First-principles data

* wurtzite AlN (P63mc, No. 186), substitutional Zr on the Al site (ZrAl), charge 0, spin 1/2, about Cs symmetry, nucleus: Al with 4 N at 1.87 to 1.91 Å, 3.3 Å from the atom with the most spin: r²SCAN on HSE06 geometries ²⁷Al nuclear quadrupole coupling constant (NQCC) -2.93 MHz, Voronoi spin population of the atom 0.012 electrons
* alpha-Al2O3 (R-3c), Ga on Al's site next to N on O's site, charge 0, spin 1/2, about C1 symmetry, nucleus: Al with 5 O at 1.84 to 2.02 Å and 1 N at 2.03 Å, 2.03 Å from the atom with the most spin: PBEsol on HSE06 geometries ²⁷Al nuclear quadrupole coupling constant (NQCC) -3.02 MHz, Voronoi spin population of the atom 0.011 electrons